First-principles data

Sr2Ba2SiGe (P-4m2); LDA (remark: doubtful: it includes the strain energy of another functional's geometry); ΔH_mix relative to BaSrSi (F-43m) and BaSrGe (F-43m) -0.057 meV per atom
Ba4Sr4Si3Ge (P-43m); PBEsol; ΔH_mix relative to BaSrSi (F-43m) and BaSrGe (F-43m) 0.050 meV per atom